| Compound | Symmetry | Case | Method | Remark | Result | observed |
|---|---|---|---|---|---|---|
| RbKHgSb | P-3m1 | - | MS-B86bl | - | ΔEf -0.28 eV/atom | - |
| CoPS | Pmn21 | - | mBEEF | doubtful: it includes the strain energy of another functional's geometry | total-energy difference E − E_Pca21 -3.74 meV atom⁻¹ | - |
| platinum nickel sulfide PtNi3S6 | R-3 | ordering with R-3 symmetry, 50% of pairs unlike | HSE03 | - | calculated Eg 0.00 eV | - |
| In2Al4P5Sb | P3m1 | +1.5% biaxial strain in the (10-10) plane, other dimensions held | hybrid DFT (HSE06) | - | avg. NN distance rNN 2.443 Å; shortest P nearest-neighbour distance 2.382 Å; d_max from P to its first coordination shell 2.574 Å | - |
| calcium gallium oxide Ca2Ga2O5 | Ima2 | -2% isotropic strain within the (001) plane | hybrid DFT (HSE06) | - | calculated Eg 4.31 eV | - |
| silver tetrathioarsenate (Ag3AsS4) | Pmn21 | +4.5% shear deformation between [100] and [010] | DFT-PBEsol | doubtful: the gap is so narrow that the bands may be inverted | mh* (harmonic average over directions) 0.226 m₀ | - |
| yttrium disilicide (YSi2) | P6/mmm | ε_[0001] = -2%, uniaxial | DFT-PBEsol | - | N(E) within ~0.2 eV of EF 0.580 states/eV per atom; ⟨vF⟩ 6.837 10⁵ m/s; energy relative to the unstrained structure 3.044 meV atom⁻¹; σ (uniaxial, tension positive) -2.576 GPa | - |
| NbW2Ge2Si4 | Fmm2 | -1.5% uniaxial strain along [010] | MS-PBEl | - | N(E) within ~0.2 eV of EF 0.280 states/eV per atom | - |
| scandium uranium copper silicide ScU3Cu8Si8 | I4mm | +4.5% isotropic strain within the (001) plane | HSE12s | - | calculated Eg 0.00 eV | - |
| Sr2HgAsSb | Cmc21 | +1% isotropic strain within the (001) plane | hybrid DFT (HSE06) | - | d_max from Hg to its first coordination shell 3.026 Å; (001) out-of-plane strain -0.799 % | - |
| Ag4SiCS6 | Pm | - | DFT-PBEsol | - | V/N 19.6 Å3/atom | - |
| silicon(IV) selenide (SiSe2) | Ibam | at a pressure of 2 GPa | HSE06+D3 | - | calculated Eg 2.43 eV | SiSe2 (phase not stated) at ambient pressure: band gap 2.4 eV |